Calculated properties

Compound & Symmetry & Method & Remark & Mixing energy relative to SnZrS$_3$ and SnHfS$_3$ in the Pnma structure [meV per atom] \\
\hline
orthorhombic ordered SnHf$_{0.5}$Zr$_{0.5}$S$_3$ & Pmc2$_1$ & CAM-B3LYP & doubtful: it includes the strain energy of another functional's geometry & 0.433 \\